First-principles data

Formula; Symmetry; Case; Theory; Remark; Result
CrCo4Ga3; #123; Sn dopant on a Ga site (14-fold site), 8.33% Sn doping; r²SCAN; doubtful: the cells may be in different spin or electronic states, so their differences needn't come from the stated change; "DOS near EF (about ±0.4 eV) 0.495 states/eV per atom; degree of spin polarisation around EF 35.89 %; total spin moment ms of the cell 17.35 μ_B; maximum site-projected spin moment 1.925 μ_B"
TiTa5W6; Immm; (001) surface, 6.8 Å film; TM; doubtful: it includes the strain energy of another functional's geometry; surface energy per unit area 3.40 J m-2
TaRu5Si4; #123; (101) slab, slab thickness = 11.4 Å; PBEsol; -; work function 4.65 eV
Ti5In6; #71; (001) slab, slab thickness = 19.8 Å; HSE06; -; work function 3.91 eV
Sc4TiAs5; I4/m; -; PBEsol; -; min. optical phonon freq. at Γ (imag. as negative) 108.4 cm^-1
Mn2CoZn; #216; -; PBEsol+SOC; doubtful; "DOS near EF (about ±0.2 eV) 0.786 states/eV per atom; maximum site-projected spin moment 2.650 μ_B; magnitude of the largest atomic orbital magnetic moment 0.031 μ_B"
KHBr2; #194; neutral H-site vacancy, simulation box of 32 atoms; WC; -; "total spin moment ms of the cell 1 μ_B; maximum site-projected spin moment 0.457 μ_B"
IrPd3Al4; #146; Pt dopant on an Ir site, 1 of 4 replaced; r²SCAN; -; "lattice parameter a 6.910 Å; cell length c 8.315 Å; average distance from the impurity site to the 7 nearest atoms 2.607 Å; ΔV/V (per-atom volumes) 0.200 %"
Zr4SiC2; #11; neutral antisite Si on the C sublattice, simulation box of 28 atoms; HISS; -; DOS near EF (about ±0.4 eV) 0.337 states/eV per atom
Sc3GeN; #127; (100) slab, slab thickness = 6.1 Å; r²SCAN; -; DOS near EF (about ±0.2 eV) 1.041 states/eV per atom
Ba5V5O14; #164; -; MS0; -; "DOS near EF (about ±0.4 eV) 0.242 states/eV per atom; degree of spin polarisation around EF 99.79 %; maximum site-projected spin moment 2.045 μ_B"
ordered In0.25Ga0.75Sb; #25; neutral antisite Ga on the Sb sublattice (next to 4 Ga), 32-atom supercell, referenced to the pure elements; r²SCAN; -; energy of formation 1.39 eV